Q: What does r²SCAN ΔSCF on r²SCAN+rVV10 geometries give for a surface Ti atom (bonded to H and 7 Si, and to C and Al of the adsorbate; 0.1 Å above the adsorbate-free surface's top heavy atom) beside reacted AlMe2Cl (inserted into a surface bond) on bare C54-TiSi2(001) (coverage 0.64 per nm²) (remark: its lab check passed, but had no case like this; the thin slab distorts; the surface is metastable, as it has a lower form; its calibration, in a metal, may not carry over; other products may be lower)?
A: The core-level Ti 2p3/2 binding energy (from the Fermi level, calibrated to one measured line) is 453.95 eV.

Q: What does RPBE ΔSCF on r²SCAN+rVV10 geometries give for a surface Ti atom (bonded to 5 N, and to C of the adsorbate; level with the adsorbate-free surface's top heavy atom; one of 2 alike) beside intact adsorbed hexafluorobutadiene on pristine TiN (100) facet (adsorbed at a surface density of 0.86 × 10¹⁴ per cm²) (remark: its lab check passed, but had no case like this; partly dissociated, with a bond stretched by over 18%; its calibration, in a metal, may not carry over; at best metastable, as a reacted form is lower)?
A: The core-level Ti 2p3/2 binding energy (from the Fermi level, calibrated to one measured line) is 454.88 eV.